Simulation summary

Task: estimate the PBEsol on rescaled r²SCAN geometries result for boron interstitial migration in trigonal Ta2N (space group P-31m) (in its equilibrium configuration B kicks out a host N atom and occupies its site) (remark: not checked against measurements; the lowest interstitial has a host atom off its site, which may take a high barrier to reach; in the undisturbed crystal it would dissolve less, bind to vacancies more strongly and perhaps move faster; reaching this path from the most stable site may cost more).
Answer: classical energy barrier to three-dimensional migration (no ZPE) 3.50 eV and migration energy E_m for three-dimensional diffusion including r2SCAN ZPE 3.45 eV

Task: estimate the r²SCAN+rVV10 on rescaled r²SCAN geometries result for oxygen interstitial migration in tetragonal TiTaN2 (space group I41/amd) (path involves N kick-out, forming O_N) (remark: not checked against measurements; the real crystal is probably full of vacancies, unlike this ideal one).
Answer: classical energy barrier to three-dimensional migration (no ZPE) 1.09 eV and migration energy E_m for three-dimensional diffusion including r2SCAN ZPE 1.07 eV

Task: estimate the r2SCAN result for hydrogen interstitial migration in cubic CoSi (space group P213) (remark: not checked against measurements; one hop wasn't confirmed by a DFT saddle, so a barrier may be higher).
Answer: classical energy barrier to three-dimensional migration (no ZPE) 0.95 eV and E_m (3D diffusion, with ZPE) 0.95 eV

Q: What does PBEsol on rescaled r²SCAN geometries give for argon interstitial migration in cubic WN (space group Pm-3m) (in its equilibrium configuration Ar kicks out a host N atom and occupies its site) (remark: not checked against measurements; the lowest interstitial has a host atom off its site, which may take a high barrier to reach; in the undisturbed crystal it would dissolve less, bind to vacancies much more strongly and perhaps move faster; the small cell strains the interstitial, raising its energy; a lower path may have been missed; reaching this path from the most stable site may cost more)?
A: The classical energy barrier to three-dimensional migration (no ZPE) is 3.34 eV and the migration energy E_m for three-dimensional diffusion including r2SCAN ZPE is 3.34 eV.

Q: What does RPBE on rescaled r²SCAN geometries give for B migration by the interstitial mechanism in AuAl2 (space group Fm-3m) (at rest B takes a site of Au and pushes that atom out) (remark: not checked against measurements; the lowest interstitial has a host atom off its site, which may take a high barrier to reach; the barrier differs much at the rougher settings that chose the path)?
A: The classical energy barrier to three-dimensional migration (no ZPE) is 0.53 eV and the migration energy E_m for three-dimensional diffusion including r2SCAN ZPE is 0.51 eV.

Task: estimate the r²SCAN+rVV10 on rescaled r²SCAN geometries result for S migration by the interstitial mechanism in MoSi2 (space group I4/mmm) (remark: not checked against measurements).
Answer: classical energy barrier to three-dimensional migration (no ZPE) 1.23 eV and migration energy E_m for three-dimensional diffusion including r2SCAN ZPE 1.20 eV

Q: What does PBEsol on rescaled r²SCAN geometries give for He migration by the interstitial mechanism in NiAl (space group Pm-3m) (remark: not checked against measurements)?
A: The classical energy barrier to three-dimensional migration (no ZPE) is 0.05 eV and the migration energy E_m for three-dimensional diffusion including r2SCAN ZPE is 0.03 eV.

Task: estimate the RPBE on rescaled r²SCAN geometries result for fluorine interstitial migration in hexagonal TiB2 (space group P6/mmm) (remark: not checked against measurements).
Answer: classical energy barrier to three-dimensional migration (no ZPE) 2.21 eV and migration energy E_m for three-dimensional diffusion including r2SCAN ZPE 2.18 eV

Task: estimate the r²SCAN+rVV10 on rescaled r²SCAN geometries result for iodine interstitial migration in cubic W (space group Pm-3n) (remark: not checked against measurements; the small cell strains the interstitial, raising its energy; the small cell strains the saddle, raising its energy).
Answer: classical energy barrier to three-dimensional migration (no ZPE) 0.77 eV and migration energy E_m for three-dimensional diffusion including r2SCAN ZPE 0.76 eV

Task: estimate the r²SCAN+rVV10 on rescaled r²SCAN geometries result for fluorine interstitial migration in tetragonal RuO2 (space group P42/mnm) (remark: not checked against measurements; run without spin, though r2SCAN would give the crystal moments; an unconverged hop may be higher; a lower path may have been missed).
Answer: classical energy barrier to three-dimensional migration (no ZPE) 0.86 eV and migration energy E_m for three-dimensional diffusion including r2SCAN ZPE 0.85 eV

Task: estimate the r2SCAN result for chlorine interstitial migration in hexagonal TaSi2 (space group P6222) (remark: not checked against measurements).
Answer: classical energy barrier to three-dimensional migration (no ZPE) 0.88 eV and E_m (3D diffusion, with ZPE) 0.87 eV

Task: estimate the PBEsol on rescaled r²SCAN geometries result for fluorine interstitial migration in hexagonal TaB2 (space group P6/mmm) (remark: not checked against measurements; the real crystal is probably full of vacancies, unlike this ideal one).
Answer: classical energy barrier to three-dimensional migration (no ZPE) 1.24 eV and migration energy E_m for three-dimensional diffusion including r2SCAN ZPE 1.22 eV

Task: estimate the RPBE on rescaled r²SCAN geometries result for nitrogen interstitial migration in tetragonal NbAl3 (space group I4/mmm) (remark: not checked against measurements).
Answer: classical energy barrier to three-dimensional migration (no ZPE) 1.22 eV and migration energy E_m for three-dimensional diffusion including r2SCAN ZPE 1.20 eV

Q: What does r2SCAN give for argon interstitial migration in hexagonal TaN (space group P-6m2) (in its equilibrium configuration Ar kicks out a host N atom and occupies its site) (remark: not checked against measurements; the small cell strains the interstitial, raising its energy; a lower, broken-up form of the interstitial isn't counted; the small cell strains the saddle, raising its energy; a lower path may have been missed; reaching this path from the most stable site may cost more)?
A: The classical energy barrier to three-dimensional migration (no ZPE) is 3.26 eV and the E_m (3D diffusion, with ZPE) is 3.24 eV.

Task: estimate the PBEsol on rescaled r²SCAN geometries result for helium interstitial migration in cubic CoSi2 (space group Fm-3m) (path involves Co kick-out, forming He_Co) (remark: not checked against measurements).
Answer: classical energy barrier to three-dimensional migration (no ZPE) 2.47 eV and migration energy E_m for three-dimensional diffusion including r2SCAN ZPE 2.46 eV

Q: What does PBEsol on rescaled r²SCAN geometries give for C migration by the interstitial mechanism in Ta4N5 (space group I4/m) (on the way C takes a site of N and pushes that atom out) (remark: not checked against measurements)?
A: The classical energy barrier to three-dimensional migration (no ZPE) is 3.82 eV and the migration energy E_m for three-dimensional diffusion including r2SCAN ZPE is 3.79 eV.